Computed values

crystal & symmetry & functional & result \\
\hline
Pd3Pt4In2 & C2/m & r2SCAN meta-GGA & average partial charge on palladium by Bader partitioning -0.11 e; average partial charge on platinum by Bader partitioning -0.43 e; average partial charge on indium by Bader partitioning 1.02 e \\
Li$_2$Rh$_3$B$_2$ & Pbam & r2SCAN meta-GGA & average partial charge on lithium by Bader partitioning 0.85 e; average partial charge on rhodium by Bader partitioning -0.52 e; average partial charge on boron by Bader partitioning -0.07 e \\
Rb4Br3F & P2/c & r²SCAN+rVV10 & average partial charge on rubidium by Bader partitioning 0.84 e; average partial charge on bromine by Bader partitioning -0.83 e; average partial charge on fluorine by Bader partitioning -0.89 e \\
ZnP$_2$N$_4$ & R-3 & r2SCAN meta-GGA & average partial charge on zinc by Bader partitioning 1.24 e; average partial charge on phosphorus by Bader partitioning 3.66 e; average partial charge on nitrogen by Bader partitioning -2.14 e \\
C$_{10}$H$_8$Ag$_3$ClN$_2$O$_4$S$_2$ & C2/c & r²SCAN+rVV10 & average partial charge on silver by Bader partitioning 0.50 e; average partial charge on carbon by Bader partitioning 0.18 e; average partial charge on oxygen by Bader partitioning -1.05 e; average partial charge on nitrogen by Bader partitioning -1.29 e; average partial charge on hydrogen by Bader partitioning 0.09 e; average partial charge on sulfur by Bader partitioning -0.22 e \\
Ca$_2$LaMg$_2$In$_2$ & R-3m & r2SCAN meta-GGA & average partial charge on calcium by Bader partitioning 1.22 e; average partial charge on lanthanum by Bader partitioning 1.19 e; average partial charge on magnesium by Bader partitioning 1.14 e; average partial charge on indium by Bader partitioning -2.96 e \\
MgNi$_{15}$Ge$_4$ & P4/mmm & r2SCAN meta-GGA & average partial charge on magnesium by Bader partitioning 1.59 e; average partial charge on nickel by Bader partitioning -0.16 e; average partial charge on germanium by Bader partitioning 0.22 e \\
Mg$_2$Ag$_5$Sn & I4/mmm & r2SCAN meta-GGA & average partial charge on magnesium by Bader partitioning 1.57 e; average partial charge on silver by Bader partitioning -0.58 e; average partial charge on tin by Bader partitioning -0.24 e \\
BaPb5Br12 & C2/m & r²SCAN+rVV10 & average partial charge on barium by Bader partitioning 1.55 e; average partial charge on lead by Bader partitioning 1.20 e; average partial charge on bromine by Bader partitioning -0.63 e \\
Ag$_2$AlGeS$_4$ & I-4 & r2SCAN meta-GGA & average partial charge on silver by Bader partitioning 0.44 e; average partial charge on aluminum by Bader partitioning 2.33 e; average partial charge on germanium by Bader partitioning 1.08 e; average partial charge on sulfur by Bader partitioning -1.07 e \\
Li$_2$Sr$_4$Al$_2$Ta$_2$ON$_8$ & P2$_1$/c & r2SCAN meta-GGA & average partial charge on lithium by Bader partitioning 0.87 e; average partial charge on strontium by Bader partitioning 1.52 e; average partial charge on aluminum by Bader partitioning 2.48 e; average partial charge on tantalum by Bader partitioning 2.39 e; average partial charge on oxygen by Bader partitioning -1.61 e; average partial charge on nitrogen by Bader partitioning -1.99 e \\
Ti4V3Cr5 & Amm2 & r2SCAN meta-GGA & average partial charge on titanium by Bader partitioning 1.20 e; average partial charge on vanadium by Bader partitioning -0.18 e; average partial charge on chromium by Bader partitioning -0.85 e \\